When Hf₃NbO₈ (P4̄m2, no. 115) is calculated with WC (remark: doubtful: it includes the strain energy of another functional's geometry), the enthalpy of formation is -3.25 eV/atom. We ran rev-vdW-DF2 on Ge₂Ga₂Te₅ (P3̄m1, no. 164) and found that its enthalpy of formation is -0.13 eV/atom. When Sb₂SeTe₂ (R3m, no. 160) is calculated with DFT (LDA) (remark: doubtful: it includes the strain energy of another functional's geometry), the enthalpy of formation is -0.15 eV/atom. When Mn2Fe2N (Cmmm) is calculated with MACE-MPA-0 (machine-learned potential), the enthalpy of formation is -0.11 eV/atom. When Sn₂SbS₂I₃ (Cmc2₁, no. 36) is calculated with DFT-PBE (remark: doubtful: it includes the strain energy of another functional's geometry), the enthalpy of formation is -0.44 eV/atom. When Ti₂Ni₂GeSi₃ (Pm, no. 6) is calculated with SevenNet-l3i5 (machine-learned potential) (remark: doubtful: it relaxed to a cell whose proportions differ from the given one's by over 8%), the enthalpy of formation is -0.45 eV/atom. When Ba2PbZrO6 (P4/mmm) is calculated with MACE-MPA-0 (machine-learned potential), the enthalpy of formation is -2.61 eV/atom. We ran DFT (LDA) on CoPtCu₂ (Cmmm, no. 65) (remark: doubtful: it includes the strain energy of another functional's geometry) and found that its enthalpy of formation is 0.16 eV/atom. We ran DFT-PBEsol on BaFe₂PSb (I4mm, no. 107) and found that its enthalpy of formation is -0.56 eV/atom. When Ga₂AlSb₃ (Cm, no. 8) is calculated with MACE-MPA-0 (machine-learned potential), the enthalpy of formation is -0.17 eV/atom. We ran DFT-PBEsol on NaLaTiO4 (I4mm) and found that its enthalpy of formation is -3.05 eV/atom. When CaTlInN₂ (Cm, no. 8) is calculated with PW91 (remark: doubtful: it includes the strain energy of another functional's geometry), the enthalpy of formation is -0.11 eV/atom. When Pb₂TeS (R3̄m, no. 166) is calculated with PET-OMat-S (machine-learned potential), the enthalpy of formation is -0.46 eV/atom. We ran DFT (LDA) on In3As2Sb (P3m1) (remark: doubtful: it includes the strain energy of another functional's geometry) and found that its enthalpy of formation is -0.14 eV/atom. When Al₃PAs₂ (P3m1, no. 156) is calculated with DFT (LDA) (remark: doubtful: it includes the strain energy of another functional's geometry), the enthalpy of formation is -0.50 eV/atom. When ScAl₂P₃ (P6̄m2, no. 187) is calculated with DFT-PBE, the enthalpy of formation is -0.70 eV/atom. We ran optB86b-vdW on SnWS₄ (Cm, no. 8) (remark: doubtful: it includes the strain energy of another functional's geometry) and found that its enthalpy of formation is -0.46 eV/atom. When In3AsSb2 (Imm2) is calculated with PBE+D3 (remark: doubtful: it includes the strain energy of another functional's geometry), the enthalpy of formation is -0.15 eV/atom. We ran DFT-PBE on Ta₂WCrN₂ (P4mm, no. 99) and found that its enthalpy of formation is -0.75 eV/atom. When Ba₂LaAu₃O₆ (P4/mmm, no. 123) is calculated with r2SCAN+rVV10 (remark: doubtful: it includes the strain energy of another functional's geometry), the enthalpy of formation is -1.79 eV/atom. When cristobalite-type BPO4 (I-4) is calculated with MACE-MPA-0 (machine-learned potential), the enthalpy of formation is -2.48 eV/atom. When InCuNiSn (Pmm2, no. 25) is calculated with DFT-PBEsol, the enthalpy of formation is -0.01 eV/atom. We ran DFT-PBE on copper(II) metasilicate (Ibam, no. 72) and found that its enthalpy of formation is -1.80 eV/atom. When Al₄B₃P₇ (Cm, no. 8) is calculated with DFT-PBE, the enthalpy of formation is -0.35 eV/atom.